Computed values

formula  space group  system  functional  theoretical smallest direct gap [eV]
Cd3Mg2S2Se3(010)  Cm  4.2 Å film  HISS  3.791